Relaxed structures from a DFT study of one HF molecule in borosilicate glass with four B to 15 Si (modelled as Si30B8O72)

They can include metastable forms, forms that only their symmetry keeps from distorting, and reference structures, such as a clean host or a free molecule. Many lattices were held, and may come from another functional. Learned potentials proposed many of the starting structures, and made any amorphous part.

A cell of the film with one added HF (8 B, 1 F, 1 H, 72 O and 30 Si atoms), relaxed in r2SCAN+rVV10:
112
Lattice="11.4489 -0.1005 -0.371 -0.1003 11.3766 -0.0489 -0.3715 -0.049 11.5936" pbc="T T T"
O 6.842 5.474 -0.106
O 10.403 7.146 0.132
Si 2.601 10.598 0.084
Si 4.949 8.889 0.316
O 6.959 1.962 0.387
O 0.941 5.385 0.405
O 4.097 7.563 0.698
Si 10.183 8.646 0.706
O 4.053 10.184 0.705
O 11.271 3.341 0.844
B 0.983 4.12 0.927
O 6.418 8.834 0.967
O 2.161 3.533 1.254
O 9.006 4.664 1.296
Si 7.477 5.172 1.346
O 1.706 11.155 1.308
O 4.572 2.653 1.523
Si 6.185 2.5 1.694
O 8.938 8.629 1.727
O 4.106 5.246 1.838
Si 10.18 3.781 1.948
O 0.044 9.225 1.887
Si 3.519 3.754 2.074
O 6.694 3.985 2.095
O 7.367 6.571 2.13
Si 3.788 6.799 2.078
Si 7.441 8.186 2.057
O 11.035 0.243 2.3
Si 0.652 10.621 2.424
O 2.256 7.02 2.548
O 9.707 2.451 2.739
O 6.449 1.467 2.91
O 10.942 4.761 2.982
O 4.731 7.418 3.232
Si 10.551 1.256 3.458
O 6.994 8.755 3.495
O 3.215 3.599 3.661
B 10.665 5.841 3.751
O -0.034 7.069 3.923
O 1.325 10.354 3.875
Si 1.586 7.015 4.02
Si 5.522 8.497 4.124
O 4.745 9.908 4.154
O 9.586 0.533 4.531
Si 6.037 1.562 4.468
O 0.396 1.906 4.644
O 4.649 0.803 4.811
O 2.007 5.679 4.809
O 9.761 5.788 4.778
O 5.9 3.118 4.855
O 1.994 8.324 4.871
B 1.206 9.45 4.903
B 4.303 10.86 5.019
Si 2.866 4.341 5.061
O 7.176 0.927 5.402
O 5.725 7.873 5.576
Si 8.724 1.077 5.79
O 4.2 4.788 5.859
O 0.33 9.655 5.935
O 2.073 3.328 6.017
Si 1.171 2.001 6.067
O 9.155 2.599 6.179
Si 5.557 3.975 6.171
O 3.674 10.49 6.181
O 2.129 0.748 6.332
Si 10.27 5.831 6.324
O 6.731 5.042 6.432
O 11.032 4.449 6.656
Si 11.128 8.696 6.791
O -0.206 7.2 6.892
B 2.825 11.254 6.936
O 9.558 9.059 6.952
O 6.944 9.747 7.01
O 8.97 0.181 7.104
Si 6.071 8.383 7.051
Si 10.396 3.041 7.158
O 0.129 2.057 7.31
O 5.373 2.978 7.438
O 9.047 5.859 7.354
Si 8.446 10.085 7.544
Si 7.481 5.806 7.63
O 7.016 7.325 7.804
O 4.67 8.41 7.831
O 2.746 11.055 8.299
O 0.489 9.128 8.522
O 9.848 3.087 8.661
Si 5.266 2.49 8.973
O 7.149 5.051 9.017
O 8.416 10.047 9.143
O 3.971 1.568 9.171
O 2.596 7.638 9.225
Si 4.197 7.776 9.225
B 3.136 0.523 9.373
O 6.612 1.671 9.381
O 4.872 6.338 9.54
Si 1.198 8.284 9.711
B 9.448 3.688 9.821
O 5.089 3.765 9.962
Si 5.875 5.175 10.024
O 0.198 7.075 10.097
O 9.892 4.945 10.152
O 4.72 8.858 10.31
F 0.932 2.574 10.379
B 8.733 10.504 10.382
O 2.559 0.362 10.626
O 8.57 2.995 10.625
Si 7.57 1.718 10.699
H 1.502 1.902 10.72
Si 10.873 6.051 10.804
O 8.402 0.344 10.882
O 1.496 9.29 10.955
O 9.507 9.699 11.165

A cell of the film with one added HF (8 B, 1 F, 1 H, 72 O and 30 Si atoms), relaxed in r2SCAN+rVV10:
112
Lattice="11.4489 -0.1005 -0.371 -0.1003 11.3766 -0.0489 -0.3715 -0.049 11.5936" pbc="T T T"
O 6.859 5.377 -0.116
Si 2.526 10.576 0.014
O 10.385 7.17 0.052
O 6.992 1.935 0.4
O 0.922 5.405 0.375
Si 4.856 8.904 0.365
O 4.016 7.565 0.7
Si 10.149 8.65 0.663
O 11.29 3.335 0.808
O 3.933 10.181 0.813
B 0.991 4.15 0.916
O 6.322 8.836 1.014
O 2.182 3.572 1.193
O 1.538 11.113 1.162
O 9.033 4.649 1.293
Si 7.492 5.127 1.342
O 4.612 2.701 1.435
O 8.867 8.615 1.632
Si 6.198 2.478 1.698
O 4.149 5.251 1.82
Si 10.211 3.767 1.936
O -0.026 9.186 1.912
Si 3.543 3.757 2.026
Si 7.399 8.155 2.038
O 6.752 3.938 2.131
O 7.341 6.541 2.091
Si 3.768 6.783 2.084
H 3.802 11.31 2.216
O 11.032 0.233 2.333
Si 0.615 10.593 2.388
O 2.232 6.936 2.563
F 3.539 0.603 2.826
O 9.756 2.451 2.76
O 6.388 1.427 2.917
O 11.003 4.756 2.936
O 4.703 7.446 3.22
Si 10.625 1.275 3.487
O 7.015 8.686 3.507
O 3.224 3.616 3.612
B 10.707 5.781 3.772
O 1.352 10.298 3.8
O -0.041 7.045 3.973
Si 1.581 6.977 4.043
Si 5.525 8.496 4.121
O 4.826 9.951 4.123
Si 6.102 1.57 4.504
O 9.731 0.573 4.629
O 0.485 1.955 4.626
O 5.918 3.136 4.823
O 1.985 5.642 4.844
O 9.837 5.636 4.817
O 2.024 8.297 4.851
B 1.238 9.428 4.851
Si 2.913 4.339 5.031
O 4.823 0.77 5.072
B 4.377 10.835 5.065
O 7.329 1.038 5.379
O 5.672 7.887 5.586
O 4.251 4.843 5.787
Si 8.841 1.131 5.858
O 0.355 9.646 5.878
Si 1.275 1.984 6.045
O 2.21 3.288 6.018
Si 5.586 4.004 6.132
O 3.653 10.376 6.135
O 2.178 0.69 6.272
O 9.281 2.636 6.301
O 6.777 5.052 6.391
Si 10.331 5.787 6.362
O 11.161 4.466 6.784
O -0.2 7.201 6.864
O 9.58 9.08 6.89
O 6.977 9.764 6.95
B 2.846 11.184 6.896
Si 6.104 8.399 7.038
Si -0.304 8.8 7.107
O 9.005 0.204 7.165
Si 10.555 3.035 7.248
O 0.27 2.052 7.323
O 5.376 3.021 7.402
O 9.089 5.8 7.373
Si 8.471 10.083 7.518
Si 7.513 5.803 7.604
O 7.083 7.338 7.74
O 4.754 8.465 7.892
O 2.783 11.013 8.255
O 0.503 9.121 8.472
O 10.103 3.006 8.791
Si 5.207 2.522 8.929
O 7.128 5.068 8.986
O 3.902 1.607 9.083
O 8.426 9.972 9.116
O 2.611 7.614 9.155
B 3.138 0.506 9.326
Si 4.205 7.824 9.25
O 6.536 1.694 9.379
O 4.925 6.423 9.614
Si 1.204 8.247 9.641
B 9.498 3.658 9.838
O 5.023 3.812 9.898
Si 5.871 5.183 10.011
O 0.197 7.036 10.016
O 9.86 4.945 10.145
B 8.731 10.496 10.334
O 4.597 8.942 10.361
O 2.629 0.285 10.577
O 8.54 2.989 10.559
Si 7.537 1.715 10.662
O 8.375 0.342 10.784
Si 10.859 6.059 10.755
O 1.495 9.223 10.906
O 9.523 9.748 11.154

A cell of the film with one added HF (8 B, 1 F, 1 H, 72 O and 30 Si atoms), relaxed in r2SCAN+rVV10:
112
Lattice="11.4489 -0.1005 -0.371 -0.1003 11.3766 -0.0489 -0.3715 -0.049 11.5936" pbc="T T T"
O 6.773 5.502 -0.056
H 5.222 11.196 -0.029
Si 2.603 10.578 0.112
O 10.338 7.181 0.173
Si 4.909 8.791 0.339
O 7.003 2.095 0.439
O 0.896 5.439 0.471
Si 10.157 8.693 0.735
O 4.074 10.145 0.74
O 3.996 7.53 0.766
O 11.269 3.36 0.882
B 0.964 4.17 0.979
O 6.376 8.739 0.981
O 2.157 3.569 1.218
O 8.958 4.608 1.284
Si 7.454 5.183 1.377
O 1.736 11.113 1.365
O 4.565 2.657 1.566
Si 6.185 2.554 1.743
O 8.905 8.715 1.745
O 4.085 5.237 1.92
O 0.029 9.223 1.925
Si 10.147 3.777 1.969
Si 3.488 3.744 2.099
Si 7.438 8.191 2.084
O 6.646 4.045 2.178
O 7.446 6.578 2.173
Si 3.748 6.782 2.166
O 11.065 0.24 2.363
Si 0.664 10.601 2.475
O 2.226 6.995 2.662
O 9.719 2.442 2.776
O 6.456 1.498 2.94
O 10.868 4.795 2.992
O 4.728 7.414 3.276
Si 10.567 1.259 3.51
O 6.978 8.772 3.511
O 3.128 3.577 3.675
B 10.607 5.85 3.8
O 1.328 10.305 3.925
O -0.08 7.076 4.001
Si 1.537 6.992 4.124
Si 5.519 8.501 4.16
O 4.731 9.905 4.186
Si 6.04 1.579 4.5
O 9.603 0.553 4.595
O 0.407 1.921 4.697
O 4.66 0.804 4.835
O 9.716 5.772 4.837
O 5.885 3.131 4.892
O 1.918 5.63 4.891
O 1.953 8.292 4.985
B 1.17 9.426 4.968
Si 2.834 4.32 5.092
B 4.316 10.863 5.057
O 7.185 0.953 5.434
O 5.748 7.88 5.608
Si 8.727 1.088 5.849
O 4.183 4.816 5.831
O 0.262 9.653 5.968
Si 1.192 1.973 6.117
O 2.123 3.28 6.084
Si 5.529 4.003 6.196
O 3.714 10.495 6.232
O 9.165 2.602 6.269
O 2.111 0.691 6.364
Si 10.239 5.823 6.378
O 6.697 5.072 6.47
O 11.039 4.456 6.693
Si 11.071 8.704 6.84
O -0.259 7.208 6.95
O 9.501 9.059 7.017
B 2.836 11.229 6.984
Si 6.047 8.378 7.098
O 6.892 9.761 7.079
O 8.944 0.18 7.158
Si 10.428 3.045 7.213
O 0.157 2.057 7.365
O 9.022 5.817 7.417
O 5.327 3.03 7.472
Si 8.396 10.094 7.61
Si 7.452 5.807 7.684
O 4.626 8.354 7.841
O 7.007 7.335 7.858
O 2.747 11.024 8.34
O 0.445 9.15 8.56
O 9.976 3.091 8.749
Si 5.25 2.496 8.998
O 3.964 1.56 9.146
O 7.108 5.049 9.067
O 2.523 7.597 9.206
Si 4.126 7.705 9.219
O 8.362 10.073 9.207
B 3.165 0.497 9.413
O 6.641 1.749 9.377
O 4.792 6.264 9.526
Si 1.162 8.29 9.732
B 9.465 3.709 9.861
O 5.056 3.738 10.029
Si 5.827 5.154 10.067
O 0.144 7.105 10.14
O 9.867 4.981 10.191
O 4.642 8.736 10.341
B 8.716 10.553 10.429
O 8.575 3.021 10.63
O 2.66 0.308 10.676
Si 7.556 1.757 10.725
O 8.419 0.403 10.921
Si 10.825 6.093 10.856
F 5.517 11.231 10.893
O 1.5 9.271 10.987
O 9.521 9.756 11.195
